First-principles data

optB88-vdW gives In substituting for Al in MgAl2Se4 (P-42m) (1 in 8) (remark: doubtful: it includes the strain energy of another functional's geometry) an energy of substitution of 1.1 eV.